DFT results

Compound  Symmetry  Case  Method  Lowest optical phonon at the zone centre (negative if imaginary) [cm⁻¹]
HgV2O6  C2/m  -  r2SCAN  73.51
rhombohedral As3 In5 N1 Sb1  No. 160  0.5 GPa  r2SCAN  27.65